Simulation summary

At the PBEsol on HSE06 geometries level, a complex of a H interstitial and a substitutional Y impurity at the Al site in 2H-aluminum nitride (charge 0, spin 1/2, about Cs symmetry, nucleus: Al with 4 N at 1.85 to 1.93 Å and 1 H at 2.00 Å, 2.0 Å from the atom with the most spin, mean of 2 alike) (remark: this charge is never the stable one; the isotropic part lacks core polarization) shows an isotropic ²⁷Al hyperfine coupling a of 0.39 MHz and an axial ²⁷Al hyperfine coupling b (A∥ = a + 2b) of 1.03 MHz.